With DFT-PBEsol, we obtain for the (11-20) surface of K2MgCoH6 (P-3m1) (11.5 Å film) a density of states N(E) averaged over approximately EF ± 0.2 eV of 0.307 states/eV per atom.

Calculations on the (10-11) surface plane of Mg4Pt2Ag (R-3m, #166) (11.5 Å thick film) with hybrid DFT (HSE06) (remark: doubtful) yield a density of states N(E) averaged over approximately EF ± 0.2 eV of 0.307 states/eV per atom.

Calculations on the (001) surface plane of Zr2RhAu6 (C2/m, #12) (18.7 Å thick film) with DFT-PBEsol yield a density of states N(E) averaged over approximately EF ± 0.2 eV of 0.489 states/eV per atom.

With HISS, we obtain for the (110) surface plane of HfMnIrRh (F-43m, #216) (8.9 Å thick film) a density of states N(E) averaged over approximately EF ± 0.2 eV of 0.361 states/eV per atom, a spin polarisation in the vicinity of the Fermi level of -1.11 % and a largest on-site spin moment of 4.473 μB.

With DFT-PBEsol, we obtain for the (100) surface plane of TiCo (Pnma, #62) (13.0 Å thick film) a density of states N(E) averaged over approximately EF ± 0.2 eV of 0.822 states/eV per atom.

With DFT-PBEsol, we obtain for the (100) surface of SrLaSi4 (I-4m2) (8.7 Å film) a density of states N(E) averaged over approximately EF ± 0.2 eV of 0.512 states/eV per atom.

Calculations on the (110) surface plane of ScRuNiZn (F-43m, #216) (4.3 Å thick film) with HISS yield a density of states N(E) averaged over approximately EF ± 0.2 eV of 0.619 states/eV per atom.

Calculations on the (110) surface of MgPd2Zn (P4/mmm) (4.2 Å film) with DFT (r2SCAN) (remark: doubtful) yield a density of states N(E) averaged over approximately EF ± 0.2 eV of 0.481 states/eV per atom.

Calculations on the (100) surface of YAu (Cmcm) (11.1 Å film) with hybrid DFT (HSE06) yield a density of states N(E) averaged over approximately EF ± 0.2 eV of 0.601 states/eV per atom.

Calculations on Fe2Te (P-3m1, #164) with OFR2 yield a density of states N(E) averaged over approximately EF ± 0.2 eV of 0.903 states/eV per atom, a spin polarisation in the vicinity of the Fermi level of -23.14 % and a largest on-site spin moment of 2.516 μB.

Calculations on Au3Ag2Sn2 (C2/m, #12) with WC yield a density of states N(E) averaged over approximately EF ± 0.2 eV of 0.356 states/eV per atom.

Calculations on a (100)-cut slab of La2Rh2Pd (around 9 Å in thickness, indices relative to the ordered structure's axes, outermost La exchanged for Lu) with DFT (r2SCAN) yield a density of states N(E) averaged over approximately EF ± 0.2 eV of 0.711 states/eV per atom.